Simulation summary

1. LuNi7O12 [Im-3]: r2SCAN+DMFT at 600 K with no U on the anions ratio of DMFT to DFT optical spectral weight up to 0.5 eV 104 %, T_vis of a 10 nm metal film from DMFT 46 %, flat-surface solar absorptivity calculated by DMFT 60 %, α_DMFT(λ = 5000 nm) 27.6 per μm, DMFT reflectance at 5000 nm 88 %, paramagnetic gap from the DMFT optics calculation 0.0 eV
2. LiPdCrO4 [Imma]: r2SCAN+DMFT at 600 K with no U on the anions ratio of DMFT to DFT optical spectral weight up to 0.5 eV 80 %, T_vis of a 10 nm metal film from DMFT 61 %, fraction of incident solar energy absorbed by the flat metal surface in DMFT 75 %, α_DMFT(λ = 633 nm) 19.2 per μm, DMFT reflectance at 633 nm 26 %, paramagnetic band gap in the DMFT optical calculation 0.0 eV
3. Li2HfV6N9 [P6_322]: r2SCAN+DMFT at 600 K with no U on the anions ratio of DMFT to DFT optical spectral weight up to 0.5 eV 135 %, T_vis of a 10 nm metal film from DMFT 34 %, flat-surface solar absorptivity calculated by DMFT 57 %, α_DMFT(λ = 5000 nm) 17.1 per μm, DMFT reflectance at 5000 nm 76 %, paramagnetic gap from the DMFT optics calculation 0.0 eV
4. LiTiO2 [Fd-3m]: r2SCAN+DMFT at 600 K with no U on the anions ratio of DMFT to DFT optical spectral weight up to 0.5 eV 80 %, visible light transmittance of a 10 nm film (DMFT) 93 %, fraction of incident solar energy absorbed by the flat metal surface in DMFT 62 %, α_DMFT(λ = 633 nm) 11.0 per μm, DMFT reflectance at 633 nm 10 %, paramagnetic gap from the DMFT optics calculation 0.0 eV